DFT results

monoclinic Ga2Al2P3As (Cm) (under uniaxial strain of +1% in the [001] direction) was studied in GGA-PBE, where its hole effective mass (harmonic mean over directions) equals 0.290 m₀, its E_strained − E_unstrained equals 0.774 meV per atom and its uniaxial stress (tension positive) equals 1.211 GPa. Within GFN1-xTB (tight binding), monoclinic WMo3S5Se3 (Cm) ((100) biaxial strain, ε = +0.8%) is found to have a hole effective mass (harmonic mean over directions) of 1.345 m₀. monoclinic SnSiO4 (Pc) ((001) biaxial strain, ε = -1%) was studied in TPSS (remark: doubtful), where its hole effective mass (harmonic mean over directions) equals 4.654 m₀. Within GGA-PBEsol, AlAsO4 (I-4) (-0.8% biaxial strain in the (001) plane) (remark: doubtful) is found to have a hole effective mass (harmonic mean over directions) of 6.223 m₀. LaAlSc2O6 (P-3m1) was studied in DFT-LDA, where its hole effective mass (harmonic mean over directions) equals 1.260 m₀. Within GGA-PBEsol, orthorhombic CsCuO2 (Cmcm) ((001) biaxial strain, ε = +1.5%) (remark: doubtful) is found to have a hole effective mass (harmonic mean over directions) of 2.258 m₀. Within GLLB-SC, HgP2 (P43212) (remark: doubtful) is found to have a hole effective mass (harmonic mean over directions) of 0.820 m₀. ScInGa2O6 (P-3m1) (+4.5% shear strain between [0001] and [1-100]) was studied in DFT-LDA, where its hole effective mass (harmonic mean over directions) equals 1.785 m₀. Within GGA-PBEsol, trigonal Pb4S2SeTe (P3m1) is found to have a hole effective mass (harmonic mean over directions) of 0.419 m₀. monoclinic In2Ge2O7 was studied in GGA-PBEsol, where its hole effective mass (harmonic mean over directions) equals 1.203 m₀. Within GGA-PBEsol, orthorhombic Ba2CaAs2 (Cmc2_1) (ε_biax = +3.6% in the (001) plane, all other strains zero) is found to have a hole effective mass (harmonic mean over directions) of 0.681 m₀ and an avg. in-plane stress (+ = tension) of 2.471 GPa. Within r²SCAN, tetragonal ScTaO4 (P-4m2) is found to have a hole effective mass (harmonic mean over directions) of 1.242 m₀. Within GGA-PBE, Mg2SnSe3 (P-3m1) is found to have a hole effective mass (harmonic mean over directions) of 0.300 m₀, a GH of 31.64 GPa, a VRH-averaged elastic modulus E of 79.91 GPa, an elastic stiffness coefficient c11 of 93.24 GPa and an elastic stiffness coefficient c12 of 34.58 GPa. Within GGA-PBEsol, rhombohedral Li2NbBiO6 (R3) is found to have a hole effective mass (harmonic mean over directions) of 2.104 m₀. Within GGA-PBE, monoclinic K4AgAuSbAs (Cm) ((001) biaxial strain, ε = +1.5%) is found to have a hole effective mass (harmonic mean over directions) of 1.452 m₀. MgTe (P63mc) was studied in GGA-PBE, where its hole effective mass (harmonic mean over directions) equals 0.456 m₀.